formula & space group & system & method & result \\
\hline
Hf$_{3}$Ta$_{2}$Ge$_{3}$(11-22) surface & P6$_{3}$/mcm, No. 193 & - & r2SCAN & work function 4.0 eV \\
ZrSi$_{2}$O$_{6}$ & C2/c, No. 15 & - & HSE06 & complexity factor of the electrons in HSE06 3.1; electron mass in HSE06, in the lightest direction 3.89 mₑ; electron mass in HSE06, in the heaviest direction 15.08 mₑ; least vertical distance from the electrons' band to the next, near its edge, in HSE06 0.00 eV; assured complexity factor of the electrons in HSE06 3.1; assured density-of-states mass of the electrons in HSE06 11.18 mₑ \\
Li$_{6}$Hg$_{2}$O & Fm-3m, No. 225 & - & r2SCAN & elongation of the equilibrium shape 1; flatness of the equilibrium shape 1; share of the equilibrium shape on its main form of face 54 %; mean surface energy of the equilibrium shape 0.542 J/m²; formation energy of a 5 nm particle -0.757 eV per atom; sphericity of the equilibrium shape 0.96 \\
Ti$_{2}$SnO$_{6}$ & P-31m, No. 162 & Co incorporated on the Sn sublattice & r2SCAN, against HSE06's band edges & defect's donor level, below the conduction-band bottom 2.56 eV; defect's acceptor level, above the valence-band top 1.06 eV; defect's deepest level, from the nearer band edge 1.68 eV \\